DFT results

When GaTaO4 (I41md) is calculated with r2SCAN, the calculated least direct gap is 2.94 eV.

When NaLiTiO₃ (C2) is calculated with HSE06, the calculated least direct gap is 5.05 eV and the density is 3.45 g/cm³.

When NaAu₃O₂ (Ibam) is calculated with HSE06, the calculated least direct gap is 1.77 eV, the density is 10.88 g/cm³ and the energy above competing phases is 144 meV/atom.

When Lu₂Cu₂Se₃S (P2₁) is calculated with HSE06, the calculated least direct gap is 1.94 eV.

We ran HSE06 on LiSnN (P6₃mc) and found that its calculated least direct gap is 2.35 eV.

We ran r2SCANh on MgBe₂H₆ (C2/m) and found that its calculated least direct gap is 6.02 eV, its density is 0.91 g/cm³ and its energy above competing phases is 34 meV/atom.

When GePO₂F₅ (C2) is calculated with HSE06, the calculated least direct gap is 7.38 eV.

We ran HSE06 on CsAuAs2 (C2/m) and found that its calculated least direct gap is 1.34 eV.

When t-LiMnO₂ is calculated with r2SCAN, the calculated least direct gap is 1.60 eV.

When TlCo₂PtO₆ (P312) is calculated with r2SCAN, the calculated least direct gap is 0.09 eV.

We ran PBE on GaBN2 (I-42d) and found that its calculated least direct gap is 3.03 eV.

We ran HSE06 on Sr2ScO3I (P4/nmm) and found that its calculated least direct gap is 4.98 eV.

We ran HSE06 on BaCuP (P6₃/mmc) and found that its calculated least direct gap is 0.94 eV, its density is 5.45 g/cm³ and its energy above competing phases is -94 meV/atom.

We ran HSE06 on Sr(IO₃)₂ (P-3) and found that its calculated least direct gap is 5.69 eV.

When LiAlF4 (Cccm) is calculated with HSE06, the calculated least direct gap is 9.80 eV, the density is 2.54 g/cm³ and the energy above competing phases is -1 meV/atom.

We ran HSE06 on RbNa3O2 (P4/nmm) and found that its calculated least direct gap is 3.14 eV.